First-principles data

With r2SCAN, we obtain for perovskite NiLiH3 a volume per atom of 6.7 Å^3/atom.
Calculations on HgBN (Pma2, no. 28) with r2SCAN+rVV10 yield a ρ of 7.61 g/cm³, a cohesion energy of 4.83 eV atom⁻¹ and a DOS(EF) of 0.058 per eV per atom.